First-principles data

According to transition-state theory with Eckart tunneling on CCSD(T)//ωB97X-D3(BJ), NbF₄I + HI → NbF₃I₂ + HF (gas-phase protonolysis) (remark: the same calculation in ωB97M-V missed its lab check on rates; its basis overbinds saddles with such heavy atoms, so the barrier is probably too low) has a common logarithm of the high-pressure limiting rate coefficient in cm³ molecule⁻¹ s⁻¹ at 100 °C of -19.1, a common logarithm of the high-pressure limiting rate coefficient in cm³ molecule⁻¹ s⁻¹ at 200 °C of -18.0, a common logarithm of the high-pressure limiting rate coefficient in cm³ molecule⁻¹ s⁻¹ at 300 °C of -17.2 and a common logarithm of the high-pressure limiting rate coefficient in cm³ molecule⁻¹ s⁻¹ at 400 °C of -16.6.
At the HSE06 on r2SCAN+rVV10 geometries level, polar orthorhombic (Pca21) HfO2 with Tb on 6.25% of the cation sites and compensating vacancies on 1.56% of the O sites (stress-free, one quasi-random Hf30Tb2O63 cell) (remark: not checked against measurements; 4f levels left out) shows a calculated band gap Eg (counting any defect levels) of 4.91 eV.
At the collision-limit rate theory on ωB97M-V//ωB97X-D3(BJ) level, the gas-phase protolysis Nb(CH3O)3F2 + CH3OH → Nb(CH3O)4F + HF (remark: this method missed its lab check on rates; no saddle was found, and the real rate may be far lower; a second search found a slower path, over a saddle) shows a log₁₀ of an upper limit to the reaction efficiency per collision at 100 °C in the high-pressure limit of -5.0, a log₁₀ of an upper limit to the reaction efficiency per collision at 200 °C in the high-pressure limit of -4.2, a log₁₀ of an upper limit to the reaction efficiency per collision at 300 °C in the high-pressure limit of -3.6 and a log₁₀ of an upper limit to the reaction efficiency per collision at 400 °C in the high-pressure limit of -3.3.
At the TASK on r2SCAN+rVV10 geometries level, the Pt(111)/Pca2_1-Hf₀.₅Zr₀.₅O₂(111)/Pt(111) junction in short circuit (6 cation planes thick, ordered alloy, fcc Pt strained to fit the film, abrupt single-domain model, polarization counted from cubic fluorite, with 1/2 O removed for each outermost cation at its top interface, polarized away from the top interface) (remark: not checked against measurements; an electrode reconstructed in the reference capacitor) shows a Δ(E_CBM − EF) at the top interface relative to the stoichiometric termination of -0.36 eV.